Simulation summary

Formula  Symmetry  Case  Functional  Remark  Result
ordered InP₀.₅Sb₀.₅  P3m1, #156  (112̄0) facet, 4.4 Å thick layer  DFT (PBEsol)  -  mean nearest-neighbour (NN) spacing 2.558 angstrom; film thickness measured between the outermost atomic centers 3.167 angstrom; min. internuclear distance 2.485 angstrom
TiO₂  Pnma, #62  (010) facet, 7.5 Å thick layer  DFT (PBEsol)  -  mean nearest-neighbour (NN) spacing 1.809 angstrom; film thickness measured between the outermost atomic centers 6.010 angstrom; min. internuclear distance 1.802 angstrom
NbMo₂  P3̄m1, #164  (101̄0) facet, 7.7 Å thick layer  DFT (r2SCAN)  -  mean nearest-neighbour (NN) spacing 2.579 angstrom; film thickness measured between the outermost atomic centers 6.093 angstrom; min. internuclear distance 2.535 angstrom
PbFCl-type PbFI  -  two-dimensional (2D) nanosheet, 1L  rev-vdW-DF2  -  mean nearest-neighbour (NN) spacing 2.831 angstrom; thickness d from the bottommost to the topmost atom 6.212 angstrom; length of lattice vector a 4.178 angstrom
TiTaC₂  R3̄m, #166  (112̄0) facet, 9.3 Å thick layer  DFT (PBEsol)  -  mean nearest-neighbour (NN) spacing 2.125 angstrom; film thickness measured between the outermost atomic centers 7.741 angstrom; min. internuclear distance 2.049 angstrom
ordered In₀.₈Ga₀.₂P  Imm2, #44  (100) facet, 6.1 Å thick layer  DFT (PBEsol)  -  mean nearest-neighbour (NN) spacing 2.457 angstrom; film thickness measured between the outermost atomic centers 4.640 angstrom; min. internuclear distance 2.319 angstrom
MgO  -  (110) facet, 17.9 Å thick layer  DFT (PBEsol)  -  mean nearest-neighbour (NN) spacing 2.070 angstrom; film thickness measured between the outermost atomic centers 16.29 angstrom; min. internuclear distance 2.006 angstrom
delta′-Ti₂N  -  (001) facet, 6.6 Å thick layer  DFT (PBEsol)  -  mean nearest-neighbour (NN) spacing 2.034 angstrom; film thickness measured between the outermost atomic centers 4.627 angstrom; min. internuclear distance 1.978 angstrom
BiSbSe₃  R3m, #160  two-dimensional (2D) nanosheet, number of layers: 2  PBE+D3(BJ)  -  mean nearest-neighbour (NN) spacing 2.859 angstrom; thickness d from the bottommost to the topmost atom 16.43 angstrom; mean interlayer d-spacing 9.475 angstrom
RuPdSi4  R-3m  (11-20) surface, 6.0 Å film  DFT (PBE)  -  mean nearest-neighbour (NN) spacing 2.418 angstrom; film thickness measured between the outermost atomic centers 4.090 angstrom; min. internuclear distance 2.378 angstrom
NiAs-type NiBi  -  (112̄0) facet, 10.3 Å thick layer  DFT (r2SCAN)  -  mean nearest-neighbour (NN) spacing 2.607 angstrom; film thickness measured between the outermost atomic centers 8.257 angstrom; min. internuclear distance 2.551 angstrom
ordered Ta₀.₅Nb₀.₅P  Pmm2, #25  (110) facet, 10.5 Å thick layer  DFT (PBEsol)  -  mean nearest-neighbour (NN) spacing 2.466 angstrom; film thickness measured between the outermost atomic centers 9.582 angstrom; min. internuclear distance 2.363 angstrom
Zr₂CO  P4/mmm, #123  (110) facet, 4.6 Å thick layer  DFT (PBEsol)  -  mean nearest-neighbour (NN) spacing 2.238 angstrom; film thickness measured between the outermost atomic centers 2.402 angstrom; min. internuclear distance 2.202 angstrom
AsP  -  (112̄0) thin film, approximately 9 Å thick, with Sb on the outermost As sites  DFT (PBEsol)  -  mean nearest-neighbour (NN) spacing 2.405 angstrom; thickness d from the bottommost to the topmost atom 7.659 angstrom; distance from a substituted site to the nearest host atom in the film 2.485 angstrom
MnZnF₂Cl₂  Cmmm, #65  (100) facet, 13.6 Å thick layer  DFT (PBEsol)  -  mean nearest-neighbour (NN) spacing 2.144 angstrom; film thickness measured between the outermost atomic centers 12.73 angstrom; min. internuclear distance 1.967 angstrom
MoRe  R3̄m, #166  (101̄0) facet, 4.8 Å thick layer  DFT (PBE)  -  mean nearest-neighbour (NN) spacing 2.533 angstrom; film thickness measured between the outermost atomic centers 3.500 angstrom; min. internuclear distance 2.494 angstrom
MgP₂TiS₆  C2, #5  two-dimensional (2D) nanosheet, number of layers: 2  PBE+D3(BJ)  not the ground state  mean nearest-neighbour (NN) spacing 2.158 angstrom; thickness d from the bottommost to the topmost atom 9.479 angstrom; mean interlayer d-spacing 6.293 angstrom
wurtzite ZnTe  P63mc  (11-20) surface, 4.4 Å film  DFT (PBE)  -  mean nearest-neighbour (NN) spacing 2.593 angstrom; film thickness measured between the outermost atomic centers 2.589 angstrom; min. internuclear distance 2.593 angstrom
CSi3  R3m  (11-20) surface, 9.9 Å film  DFT (PBEsol)  -  mean nearest-neighbour (NN) spacing 2.000 angstrom; film thickness measured between the outermost atomic centers 9.916 angstrom; min. internuclear distance 1.829 angstrom
corundum-type V2O3  R-3c  (0001) surface, 7.2 Å film  DFT (PBE)  -  mean nearest-neighbour (NN) spacing 1.879 angstrom; film thickness measured between the outermost atomic centers 5.966 angstrom; min. internuclear distance 1.787 angstrom
Na2PdC2  P-3m1  (11-20) surface, 4.5 Å film  DFT (r2SCAN)  -  mean nearest-neighbour (NN) spacing 1.871 angstrom; film thickness measured between the outermost atomic centers 2.340 angstrom; min. internuclear distance 1.262 angstrom
TiMoC2  R-3m  (10-10) surface, 3.5 Å film  DFT (PBE)  -  mean nearest-neighbour (NN) spacing 2.043 angstrom; film thickness measured between the outermost atomic centers 2.435 angstrom; min. internuclear distance 2.009 angstrom
MnAlGe  -  (100) thin film, approximately 8 Å thick, with Hf on the outermost Mn sites  DFT (PBEsol)  -  mean nearest-neighbour (NN) spacing 2.471 angstrom; thickness d from the bottommost to the topmost atom 6.596 angstrom; distance from a substituted site to the nearest host atom in the film 2.559 angstrom
NaCdSb  Pnma  (010) surface, 9.4 Å film  DFT (r2SCAN)  -  mean nearest-neighbour (NN) spacing 2.940 angstrom; film thickness measured between the outermost atomic centers 7.393 angstrom; min. internuclear distance 2.788 angstrom
CoAg  P6̄m2, #187  (112̄0) facet, 6.6 Å thick layer  DFT-LDA  -  mean nearest-neighbour (NN) spacing 2.401 angstrom; film thickness measured between the outermost atomic centers 5.613 angstrom; min. internuclear distance 2.172 angstrom
SiO2  -  (0001) film, about 7 Å thick, with Se for the outermost O  DFT (PBE)  -  mean nearest-neighbour (NN) spacing 1.702 angstrom; thickness d from the bottommost to the topmost atom 8.508 angstrom; distance from a substituted site to the nearest host atom in the film 2.080 angstrom
La₃Pb₇  Cmmm, #65  (010) facet, 13.0 Å thick layer  DFT (PBEsol)  -  mean nearest-neighbour (NN) spacing 3.335 angstrom; film thickness measured between the outermost atomic centers 10.12 angstrom; min. internuclear distance 3.298 angstrom
SiC  R3̄m, #166  (112̄0) facet, 4.6 Å thick layer  DFT (PBE)  -  mean nearest-neighbour (NN) spacing 1.649 angstrom; film thickness measured between the outermost atomic centers 2.860 angstrom; min. internuclear distance 1.397 angstrom
marcasite-type NiSb₂  -  (010) facet, 15.9 Å thick layer  DFT (PBE)  -  mean nearest-neighbour (NN) spacing 2.530 angstrom; film thickness measured between the outermost atomic centers 14.54 angstrom; min. internuclear distance 2.487 angstrom
Ni₃Sn₂  Pnma, #62  (001) facet, 12.3 Å thick layer  DFT (PBE)  -  mean nearest-neighbour (NN) spacing 2.541 angstrom; film thickness measured between the outermost atomic centers 10.77 angstrom; min. internuclear distance 2.441 angstrom
InBAs₂  R3m, #160  (112̄0) facet, 3.8 Å thick layer  DFT-LDA  -  mean nearest-neighbour (NN) spacing 2.132 angstrom; film thickness measured between the outermost atomic centers 2.830 angstrom; min. internuclear distance 1.967 angstrom
MnP-type PtSi  -  (001) facet, 8.9 Å thick layer  DFT (PBEsol)  -  mean nearest-neighbour (NN) spacing 2.399 angstrom; film thickness measured between the outermost atomic centers 7.890 angstrom; min. internuclear distance 2.369 angstrom